compound, system, functional, remark, result
low-density a-InGaZnO₄ (ρ = 5.53 g/cm³), "O atom (neighbours Ga at 1.82 Å (which has 4 O), Ga at 1.84 Å (4 O), Zn at 1.97 Å (3 O); 2.66 Å from the defect) at an O vacancy (charge 0; the missing O was bonded to 2 Ga and 2 Zn; nearest metals Ga at 1.2 Å, Zn at 1.8 Å, Zn at 1.9 Å, Ga at 2.6 Å and Ga at 2.9 Å)", r2SCAN ΔSCF, not checked against measurements; a learned potential made the glass, ΔEB(O 1s) with respect to the pristine-film O average 0.78 eV
elementary step CH₃CHC* + * → CH₂CHC* + H* on RuAl(100) with Al termination, -, harmonic transition-state theory on RPBE//rev-vdW-DF2, -, "log10 of the forward rate coefficient in s⁻¹ at 200 °C -1.1; log10 of the forward rate coefficient in s⁻¹ at 300 °C 1.2; log10 of the forward rate coefficient in s⁻¹ at 400 °C 2.8; log₁₀(k_−1/s⁻¹), reverse step, per site with θ = 1 for each reacting adsorbate, T = 300 °C 0.5"
gas-phase dissociation SnMe(NH2) → Sn(NH2) + CH3, -, CCSD(T)//ωB97X-D3(BJ), not checked against measurements, bond dissociation energy (BDE) at 0 K 2.46 eV
elementary step HCOOH* + I* → HCOO* + HI* on Mo(321), -, optB88-vdW//rev-vdW-DF2, the same calculation in rev-vdW-DF2 missed its lab check, barrier height from the separately adsorbed reactants 1.14 eV
gaseous Si(SH)4⁺, "doublet, cation of: tetrakis(sulfanyl)silane", ωB97X-D3(BJ), -, Hirshfeld charge of the silicon atom 0.29 e; least positive Hirshfeld charge on one sulfanyl ligand 0.10 e; most positive Hirshfeld charge on one sulfanyl ligand 0.26 e; Hirshfeld spin population on the Si atom 0.02; lowest Hirshfeld spin population on one sulfanyl ligand 0.00; highest Hirshfeld spin population on one sulfanyl ligand 0.49
reaction (Cp)* → CHCHCHCHCH* on Si-terminated PtSi(011) (axes b < a < c), -, optB88-vdW//rev-vdW-DF2, the same calculation in rev-vdW-DF2 missed its lab check, "forward barrier Ea,fwd, referenced to the adsorbed reactant 1.66 eV"
free pair of neutral copper and lanthanum atoms, "spin-polarized (unrestricted), lowest state found", scalar-relativistic r2SCAN, -, mean-square total spin ⟨S²⟩ at a distance of 2.2 Å 2.02
Zr segregant at the Ti-terminated Cu(111)/TiN(111) coincidence interface, "0.66 nm² of interface per solute atom, surface cell ratio 4:3, relative rotation 30°, residual TiN strain -2.4% / -2.4%", r²SCAN, "not checked against measurements; an idealized interface, with no sites tried inside the TiN", energy change on moving the solute from a substitutional site in bulk Cu to the most stable segregation site -0.15 eV